Calculated properties

Task: estimate the DFT-PBEsol result for vanadium tantalum oxide (VTaO4) in I-4m2.
Answer: total magnetic moment per atom 0.32 μB per atom

Q: What does DFT (LDA) give for a Ni dopant on a Co site (Ni_{Co}) in Co-Ag-Al compound CoAgAl2 in P4/mmm (ε_biaxial = -3%, strain plane (001) in the ordered-cell basis, Ni doping level 25%) (remark: doubtful)?
A: The net spin magnetization integrated over the cell is 0.050 Bohr magnetons.

Task: estimate the DFT-PBEsol result for a sheet of GaInSTe (remark: doubtful).
Answer: electron work function 4.55 eV

Task: estimate the MACE-MPA-0 (machine-learned potential) result for ZnK4PAs in R3m.
Answer: single-crystal elastic constant C44 4.99 GPa, Poisson's ratio (Hill) 0.276, polycrystalline longitudinal elastic wave velocity v_l 3.394 km/s, v_t (polycrystal) 1.887 km/s and Debye temperature from elastic constants 189.9 K

Task: estimate the DFT (LDA) result for a Ni dopant on a Cu site (Ni_{Cu}) in Ti-Cu-Al compound TiCuAl4 in I4/mmm (1/4 substitution) (remark: doubtful).
Answer: mean density of states in a window of roughly ±0.4 eV centred on E_F 0.775 states/eV per atom

Task: estimate the PBE+D3(BJ) result for TiMoS4 in P-6m2.
Answer: E_form -1.12 eV per atom

Task: estimate the PBE+D3 result for a neutral Ag-on-Sb antisite (site 2 of 3) in La2AgCuSb4 in P-4m2 (32-atom cell).
Answer: mean density of states in a window of roughly ±0.4 eV centred on E_F 0.263 states/eV per atom

Task: estimate the DFT-PBE result for w-boron nitride(11-20) (slab thickness = 11.5 Å).
Answer: surface energy 2.16 J/m^2

Task: estimate the DFT-HSE06 result for PbSn4S3Te2 in R3m.
Answer: calculated direct gap E_g,dir 0.349 eV

Task: estimate the DFT-PBEsol result for the (0001) surface plane of molybdenum thallium telluride (Mo3TlTe3) in P63/m (slab thickness = 9.1 Å).
Answer: mean nearest-neighbour distance 2.762 angstrom, extent of the slab's atomic coordinates along the surface normal 7.029 angstrom and minimum interatomic distance 2.410 angstrom

Q: What does DFT-PBE give for Al5P3As2(100) in Imm2 (slab thickness = 7.9 Å) (remark: doubtful: it includes the strain energy of another functional's geometry)?
A: The surface energy is 0.80 J/m^2.

Task: estimate the MS2 result for a sheet of cobaltous bromide.
Answer: conduction band minimum below the vacuum level 5.00 eV